With PBE, we obtain for La2Sb (space group Pnnm) a magnetic moment of 0.0 μB per atom.
With r2SCAN, we obtain for orthorhombic Al2 Ca1 Se4 (space group Cccm) a magnetic moment of 0.0 μB per atom.
With PBEsol, we obtain for triclinic H2 K2 O5 Te1 (space group P$\bar{1}$) a magnetic moment of 0.0 μB per atom.
With r2SCAN, we obtain for tetragonal scandium niobate (space group I$\bar{4}$) a magnetic moment of 0.0 μB per atom.
With r2SCAN, we obtain for tetragonal F7 Hf1 Lu1 (space group P4$_2$mc) a magnetic moment of 0.0 μB per atom.
Calculations on monoclinic As2 Bi1 O8 Tl1 (space group C2) with r2SCAN+rVV10 yield a magnetic moment of 0.0 μB per atom.
With r2SCAN, we obtain for orthorhombic Ge3 Ni1 Tm1 (space group Cmmm) (remark: 4f moments left out) a magnetic moment of 0.0 μB per atom.
Calculations on orthorhombic Cu2 Zn1 (space group Immm) with r2SCAN yield a magnetic moment of 0.0 μB per atom.
With r2SCAN, we obtain for tetragonal Co1 La2 (space group I4/mcm) a magnetic moment of 0.0 μB per atom.
With r2SCAN, we obtain for orthorhombic zinc sulphate (space group Pnma) a magnetic moment of 0.0 μB per atom.
Calculations on monoclinic ordered Hf$_{0.5}$Zr$_{0.5}$Ge (space group P2$_1$/c) with r2SCAN yield a magnetic moment of 0.0 μB per atom.
With r2SCAN+D4, we obtain for trigonal cadmium chloride (space group P$\bar{3}$1m) a magnetic moment of 0.0 μB per atom.
Calculations on monoclinic As1 La3 S3 (space group C2) with r2SCAN+rVV10 yield a magnetic moment of 0.0 μB per atom.
Calculations on rhombohedral Li2 Pt1 Si3 (space group R$\bar{3}$m) with r2SCAN yield a magnetic moment of 0.0 μB per atom.
Calculations on orthorhombic K1 Lu1 O4 Sn1 (space group Pmmn) with r2SCAN+rVV10 yield a magnetic moment of 0.0 μB per atom.
Calculations on high-temperature clinoenstatite (magnesium metasilicate) with r2SCAN yield a magnetic moment of 0.0 μB per atom.
With r2SCAN, we obtain for PbSb2O6-type CaSb2O6 (space group P-31m) a magnetic moment of 0.0 μB per atom.
Calculations on hexagonal Si3 Y5 (space group P6$_3$/mcm) with r2SCAN yield a magnetic moment of 0.0 μB per atom.
With r2SCAN, we obtain for palmierite-type strontium orthovanadate a magnetic moment of 0.0 μB per atom.
Calculations on orthorhombic Al3 Li1 Ru2 (space group Cmmm) with r2SCAN+rVV10 yield a magnetic moment of 0.0 μB per atom.
Calculations on Th4C3O (space group Pm-3m) with PBE yield a magnetic moment of 0.0 μB per atom.
With r2SCAN, we obtain for tetragonal As2 Cu1 Y1 (space group I4/mmm) a magnetic moment of 0.0 μB per atom.
Calculations on tetragonal O4 Sc1 Sr1 Y1 (space group P4$_1$22) with r2SCAN yield a magnetic moment of 0.0 μB per atom.
With r2SCAN+U, we obtain for monoclinic Na1 Ni3 O6 (space group C2/m) (remark: the magnetic order is undecided) a magnetic moment of 0.1 μB per atom.